DFT results

Within rev-vdW-DF2, H<sub>2</sub>O<sub>2</sub> adsorbed on the (111) face of rhodium after preadsorption of 1.9 C5H4CH3 groups per nm² (A = 1.57 nm²) is found to have a d<sub>min</sub>(O–Rh), adsorbate O to surface Rh of 2.31 Å, a longest oxygen-hydrogen bond length in the adsorbate of 1.01 Å and a length of the O–O bond in the adsorbed state of 1.50 Å.

The reaction O-H* + (O)2SiH(NMe2)* → (O)3SiH* + HNMe2 (later ligand exchange; following O-H* + SiH(NMe2)3 → O-SiH(NMe2)2* + HNMe2 and then O-H* + O-SiH(NMe2)2* → (O)2SiH(NMe2)* + HNMe2; the grafted Si is bonded to two O of the surface) on hydroxylated Al<sub>2</sub>O<sub>3</sub>(0001) of the α phase, with 15.3 bridging OH groups per nm² (simulation cell of area 1.37 nm²) was studied in r²SCAN+rVV10, where its highest occupied orbital energy E<sub>HOMO</sub> of the unreacted slab (vacuum level at zero) equals -5.39 eV, its pre-reaction slab LUMO (vs. vacuum) equals -0.59 eV and its change in outward electric dipole moment per cell on forming the activated complex from the unreacted surface equals 0.37 e Å.

Within rev-vdW-DF2, SiH<sub>4</sub> adsorbed on the silicon-terminated (112) face of tetragonal WSi<sub>2</sub> already covered with 14.5 oxygen atoms per square nanometer (A = 1.24 nm²) (remark: this method missed its lab check on clean surfaces; the surface itself rearranges; the layer has a lower arrangement that the search missed; may include a further rebuilding of the surface; it binds differently on the clean surface) is found to have a change in adsorption energy relative to the clean surface (positive = weaker binding) of -0.11 eV.

Within DFT-HSE06, Zn on Al's site next to a vacancy of Al in wurtzite AlN [P63mc] (charge 0, spin 1, about Cs symmetry, nucleus: Zn with 4 N at 1.98 to 2.04 Å, part of the defect, 3.16 Å from the atom with the most spin) (remark: the ground state is unsure; may be spin-contaminated; the isotropic part lacks core polarization) is found to have a zinc-67 hyperfine interaction along the principal axis of weakest coupling of 8.67 MHz, a middle ⁶⁷Zn A-tensor principal value (ordered by magnitude) of 9.45 MHz and a ⁶⁷Zn HFC tensor eigenvalue of greatest magnitude of 12.3 MHz.

Within ωB97X-D3(BJ), an intermediate of the gas-phase ligand exchange Hf(CH3)Cl3 + Al(CH3)3 → Hf(CH3)2Cl2 + Al(CH3)2Cl (singlet, with both the old and the new bonds) is found to have a length of the Hf–Cl bond that is cleaved in the reaction of 2.61 Å, a hafnium-chlorine bond order from Mayer analysis for the bond that the reaction breaks of 0.50, a length of the Al–C bond that is cleaved in the reaction of 2.01 Å, an aluminum-carbon bond order from Mayer analysis for the bond that the reaction breaks of 0.80, a d(Hf–C) for the bond formed by the reaction of 2.61 Å and a MBO(Hf–C) for the bond formed during the reaction of 0.35.

the reaction Al(CH<sub>3</sub>)<sub>3</sub>* → Al(CH<sub>3</sub>)<sub>2</sub>* + CH<sub>3</sub>* on Al/Ir-terminated IrAl(110) precovered with 9.8 F per nm² (A = 1.02 nm²) was studied in harmonic transition-state theory on rev-vdW-DF2 (remark: this method missed its lab check on clean surfaces' barriers; the layer has a lower arrangement that the search missed; the surface itself rearranges; the layer rearranges into a higher form than its reference, and a lower one may exist; the search may have missed a lower arrangement of the layer; may include a further rebuilding of the surface; an earlier saddle may be higher), where its log10 of the reactive sticking coefficient at 300 °C, neglecting site blocking by the layer equals 0.0.

An O atom (bonded to 3 In and 1 Ga; 3.14 Å from the defect) at two interstitial H from a split H2 (charge 0; as one H on metal and a hydroxyl; the metals nearest to either H are In at 1.8 Å, Ga at 2.6 Å, In at 2.7 Å, In at 2.7 Å and In at 2.8 Å) in amorphous In-Ga oxide (In:Ga = 2:1) was studied in DFT-r2SCAN (remark: such values missed their lab check; a learned potential made the glass), where its ¹⁷O quadrupole coupling C_Q (eQV_zz/h) equals -2.06 MHz and its asymmetry parameter η of the electric field gradient tensor equals 0.81.

(Sr, Hf) co-substituted perovskite CaTiO<sub>3</sub> (1 Sr on Ca sites and 1 Hf on Ti sites per 8 formula units) (single SQS realization, relaxed to zero stress then held at constant strain, P1 symmetry, a ≤ b ≤ c in the pseudocubic frame, monodomain state at 0 K) was studied in DFT-PBEsol (remark: the same calculation in r2SCAN+rVV10 missed its lab check; the perovskite cell's tilts and polarity may come from its cation order; the cell is polar, so this may be a frozen ferroelectric's response; r2SCAN+rVV10 overestimates undoped CaTiO3's permittivity), where its secant permittivity along a between ±1 MV/cm equals 173, its P<sub>ind</sub> at 1 MV/cm along the less polarizable of +a and −a equals 14.48 μC/cm², its ESD at 1 MV/cm along a (stiffer bias polarity) equals 5.19 J/cm³, its ΔP<sub>a</sub> at E = 1 MV/cm (softer polarity) equals 16.06 μC/cm² and its energy-storage density W at E = 1 MV/cm (E ∥ a, softer sense) equals 4.68 J/cm³.

Within HSE06 (relaxed in HSE06), the N_O defect in a-Ga-Zn-O (Ga/Zn = 2/1) (mean across sites, E<sub>F</sub> at CBM, reservoirs ½N<sub>2</sub> and ½O<sub>2</sub>) (remark: a learned potential made the glass; not checked against measurements, and a related check on crystals missed) is found to have a defect formation energy E^f[X^q] for q = +1 of 6.10 eV, a defect formation energy E^f[X^q] for q = 0 of 4.60 eV and a defect formation energy E^f[X^q] for q = -1 of 3.19 eV.

The nitrogen-hydrogen pair (N<sub>P</sub>–H<sub>i</sub>) in gallium monophosphide (+1 charge state, C_3v configuration) was studied in RPBE at r²SCAN's lattice, where its d(N–H) at the defect (64-atom host supercell, 1 k-point) equals 1.030 Å.

Within HSE06 on r²SCAN geometries, the 60 Zn atoms in amorphous GaZnO_x (Ga/Zn = 1/5) (sample 4, generated by quenching, no defect introduced) (remark: such values missed their lab check; a learned potential made the glass) is found to have a mean abs(C_Q) of Zn-67 over all sites of 23.3 MHz, an average absolute nuclear quadrupole coupling constant (C_Q) of ⁶⁷Zn for the 4 sites with 3-fold oxygen coordination of 54.3 MHz, an average absolute nuclear quadrupole coupling constant (C_Q) of ⁶⁷Zn for the 53 sites with 4-fold oxygen coordination of 20.9 MHz and an average absolute nuclear quadrupole coupling constant (C_Q) of ⁶⁷Zn for the 3 sites with 5-fold oxygen coordination of 24.7 MHz.

Within r²SCAN ΔSCF on r²SCAN+rVV10 geometries, a surface O atom (bonded to 3 La, and to C of the adsorbate; 0.4 Å above the adsorbate-free surface's top heavy atom) beside intact adsorbed acetylacetone (enol) on clean hexagonal La<sub>2</sub>O<sub>3</sub>(0001) (surface concentration Γ = 0.83 nm⁻²) (remark: its lab check passed, but had no case like this; at best metastable, as a reacted form is lower; a little less sure, as it converged slowly) is found to have an O 1s binding energy (referenced to the vacuum level of the adsorbate-free surface, calibrated to one measured line) of 535.17 eV.

the reaction IrF6* → IrF5* + F* on Ir(111) precovered with 21.3 B per nm² (1.03 nm² cell) was studied in rev-vdW-DF2 (remark: this method missed its lab check on clean surfaces' barriers; the surface itself rearranges; the search may have missed a lower arrangement of the layer), where its E<sub>a</sub>,app (from the gas-phase reactant) equals -4.83 eV.

Within DFT-r2SCAN, an O atom (bonded to 1 In and 2 Ga; 3.92 Å from the defect) at an O vacancy holding one H (charge -1; as H on metal; the missing O was bonded to 1 In and 2 Ga; nearest metals Ga at 1.3 Å, Ga at 1.8 Å, In at 2.4 Å, Ga at 3.1 Å and Ga at 3.6 Å) in amorphous InGaO_x (In/Ga = 1/5) (remark: not checked against measurements; a learned potential made the glass; the structure isn't a minimum in HSE06; it may ionize in a larger cell; metals trap two of the electrons, and in HSE06 such forms are almost never as stable as charge +1; without the cell's charged background, about 0.2 eV higher per unit of positive charge; with the core hole its sign may differ) is found to have an initial-state contribution to the O 1s binding energy shift from the average over O atoms in the defect-free film of 0.28 eV and an initial-state oxygen 1s core-electron binding energy minus that of the same atom without the defect of -0.03 eV.

A boron antisite on the nitrogen site (B<sub>N</sub>) in zinc-blende boron nitride (charge +3, spin 1/2, about C1 symmetry, nucleus: B with 4 N at 1.54 to 1.55 Å, 3.53 Å from the atom with the most spin) was studied in DFT-HSE06 (remark: this charge is never the stable one), where its nuclear quadrupole coupling constant of ¹¹B equals 0.65 MHz, its η<sub>Q</sub> equals 0.14, its N↑ − N↓ in the atom's Voronoi cell equals 0.029 electrons, its s-orbital spin population in the atom's PAW sphere equals 0.004 electrons and its spin-up minus spin-down p occupation in the atom's PAW sphere equals 0.022 electrons.

Within r²SCAN on r²SCAN+rVV10 geometries, a Cr atom (in C5CrO5; bonded to 5 C, and to N of the surface) of the adsorbed product of the step Cr(CO)6 → Cr(CO)5* + CO on β-Si3N4(0001) with 6.0 NH2 and 6.0 NH per nm² (coverage 0.67 per nm²) (remark: the product may have lower forms) is found to have a Cr Bader charge (ground state) of 1.24 e, a final-state Bader charge of Cr, including the core-hole charge of 1.04 e and a core-hole-induced increase in the adsorbate's Bader electron count (overestimates CT) of 0.17.

The reaction Si-C + H2S → Si-SH + H-C of one molecule with one Si-C bond in hydrogenated amorphous silicon carbide (SiC:H) with 42% H (modelled as Si40C44H60) (at one 1.9 Å bond picked for a low transition state, with the attacked Si bonded to 4 C, and the leaving C to 4 Si at angles of 86°, 121° and 122° to the bond) was studied in transition-state theory on r²SCAN+rVV10 (remark: not checked against measurements; the glass is a bond-switching model; rough, as the saddle's unstable mode wasn't resolved; no tunnelling or back reaction), where its log₁₀ A (pre-exponential factor A in s⁻¹, with zero-point correction, 25 °C) equals 12.2, its base-10 logarithm of the unimolecular rate constant in s⁻¹ for reaction of the pre-reactive complex at 400 °C equals 4.3, its log10 of the reaction rate per bond in s⁻¹ at 400 °C, in equilibrium with the gas at 1 bar equals -6.1, its log₁₀ A (pre-exponential factor A in s⁻¹, with zero-point correction, 400 °C) equals 12.1, its base-10 logarithm of the unimolecular rate constant in s⁻¹ for reaction of the pre-reactive complex at 900 °C equals 7.6 and its log10 of the reaction rate per bond in s⁻¹ at 900 °C, in equilibrium with the gas at 1 bar equals -1.4.

An O atom (neighbours Ga at 1.83 Å (which has 4 O), In at 2.10 Å (6 O), In at 2.13 Å (6 O); 2.52 Å from the defect) at interstitial H (charge -1; as H on metal; nearest metals Ga at 1.7 Å, Zn at 1.7 Å, Ga at 2.4 Å, In at 2.9 Å and In at 2.9 Å) in amorphous mixed oxide of indium, gallium and zinc in the atomic proportions 3:2:1 was studied in HSE06 on r²SCAN geometries (remark: such values missed their lab check; a learned potential made the glass; usually not the lowest form at this charge), where its ¹⁷O quadrupole coupling C_Q (eQV_zz/h) equals 5.08 MHz and its asymmetry parameter η of the electric field gradient tensor equals 0.73.

Within r²SCAN+rVV10, tetragonal (P42/nmc) Hf0.5Zr0.5O2 with Al on 3.12% of the cation sites, Gd on 3.12% of the cation sites and compensating vacancies on 1.56% of the O sites (stress-free, one quasi-random Hf15Zr15AlGdO63 cell) is found to have an average effective coordination number of Al of 4.0, a mean bond length around Al of 1.811 Å, an average effective coordination number of Hf of 6.4, a mean bond length around Hf of 2.127 Å, an average effective coordination number of Zr of 6.6 and a mean bond length around Zr of 2.145 Å.

Within DFT (LDA), polar o-Hf<sub>0.5</sub>Zr<sub>0.5</sub>O<sub>2</sub> with 6.25% of the cations replaced by Al and 1.56% of the O sites left vacant as compensation (lattice-matched to the polar phase's (001) plane under +1% biaxial strain, own minimum-energy orientation, cation disorder from a single Hf<sub>15</sub>Zr<sub>15</sub>Al<sub>2</sub>O<sub>63</sub> SQS) (remark: not checked against measurements) is found to have a calculated energy gap (counting any defect levels) of 3.6 eV.

Within r²SCAN on r²SCAN+rVV10 geometries, the reaction Si-O + NH3 → Si-NH2 + H-O of one molecule with one Si-O bond in a-SiO<sub>2</sub> with a low mass density (single typical site: bond length 1.63 Å, Si under attack with 4 O neighbors, departing O with 2 Si neighbors and a bond angle of 136°) (remark: not checked against measurements; the glass is a bond-switching model) is found to have a pre-reaction complex (PRC) formation energy from the free gas molecule and the empty glass host of 0.17 eV.

one germanium atom incorporated substitutionally on the titanium sublattice 4.2 Å beneath the C49-TiSi<sub>2</sub>(021) surface terminated by silicon (axes a < c < b) was studied in rev-vdW-DF2 (remark: this method missed its lab check on pure metals; the real surface would probably be partly covered by its own adatoms), where its E<sub>sub</sub> (Ge replacing Ti, solid Ge and Ti as references) equals 4.68 eV.

Within DFT-r2SCAN, wurtzite-phase Al<sub>0.67</sub>Sc<sub>0.33</sub>N in which 2.08% of the anions are replaced by carbon and 2.08% by oxygen (no applied stress, one quasirandom Al<sub>32</sub>Sc<sub>16</sub>CN<sub>46</sub>O supercell, lowest-energy route found for polarity inversion of 48 f.u., path unconstrained) (remark: not checked against measurements) is found to have an energy barrier for polarization reversal of 63.7 meV per formula unit.

Within DFT-HSE06, carbon on oxygen's site with extra hydrogen near the interface of amorphous SiO<sub>2</sub> on amorphous InGaZnO<sub>4</sub>, model 2 (3.4 Å from interface 2 on the amorphous InGaZnO<sub>4</sub> side) (remark: one site in one model; one charge is only metastable; the glass itself may hold the carrier; includes a wider rearrangement of the stack; this method missed its lab check) is found to have an E<sub>t</sub> − E<sub>v</sub> (+1/0), a-InGaZnO<sub>4</sub> of 2.72 eV.